{"compound": "Sr8Ni", "space_group": "Fm-3m, #225", "method": "r²SCAN", "Ni magnetic moment [Bohr magnetons]": 0.17}